formula & space group & functional & result \\
\hline
Sc$_4$Ni$_2$RhCu & No. 166 & r2SCAN meta-GGA & interband ε$_2$ at 0.5 eV 80; interband ε$_2$ at 0.75 eV 37; interband ε$_2$ at 1 eV 21; interband ε$_2$ at 1.25 eV 14; interband ε$_2$ at 1.5 eV 11; interband ε$_2$ at 2 eV 7.4 \\
CaBe2N2 & I4/mcm & r2SCAN meta-GGA & ratio of bulk modulus to shear modulus 1.73; compressional wave velocity 8.85 km s⁻¹; shear wave velocity 5.06 km s⁻¹; mean sound speed 5.62 km s⁻¹; Debye temperature (Θ$_D$) 765 K; minimum lattice thermal conductivity κ$_{min}$ 2.2 W m⁻¹ K⁻¹ \\
NpCuAsH & No. 129 & r2SCAN meta-GGA & D(E$_F$) with spin-orbit interaction 0.11 per eV per atom \\
CuNi$_2$S$_4$ & No. 65 & r2SCAN meta-GGA & Bader volume averaged over Cu sites 12.9 Å³; Bader volume averaged over Ni sites 9.4 Å³; Bader volume averaged over S sites 19.3 Å³ \\
Y$_6$AsP$_2$Te$_3$ & No. 12 & r2SCAN+rVV10 & free-carrier plasma energy without interband screening 3.91 eV; minimum unscreened plasma energy over polarizations 2.76 eV; lowest plasmon excitation energy 1.45 eV; transparency window width above the plasmon energy 0.00 eV; solar absorptivity of the opaque material 62 %; fraction of daylight transmitted by a 10-nm-thick film 56 % \\
TiTaFe$_2$Ir$_2$Al$_2$ & No. 115 & r2SCAN meta-GGA & V/N 13.8 Å³/atom \\
ScTa2S6 & C2/m & r2SCAN+rVV10 & plasma energy 2.70 eV; root-mean-square Fermi velocity 3.99 ×10⁵ m/s; resistivity–mean free path product (ρλ) 29.2 ×10⁻¹⁶ Ω m²; ω$_p$,min 0.89 eV; largest principal plasma frequency 4.13 eV; ρ × λ (best axis) 13.4 ×10⁻¹⁶ Ω m² \\
Ni$_{12}$P$_5$ & No. 87 & r2SCAN meta-GGA & free-carrier plasma energy without interband screening 3.18 eV; minimum unscreened plasma energy over polarizations 2.98 eV; Q$_{LSP}$ (−ε′/ε″) at 633 nm 0.15; solar absorptivity of the opaque material 44 %; fraction of daylight transmitted by a 10-nm-thick film 28 %; average interband dielectric loss factor ε″ over the 800–2500 nm band 35 \\